First-principles data

crystal & space group & case & functional & ΔE vs. the undeformed cell [meV/atom] & average in-plane stress (tensile positive) [GPa] \\
\hline
ordered In$_{0.75}$Ga$_{0.25}$Se & P3m1 & under biaxial strain of +2% in the (10$\bar{1}$0) plane, other dimensions fixed & MACE-MPA-0+D3(BJ) (machine-learned potential) & 4.215 & 1.097 \\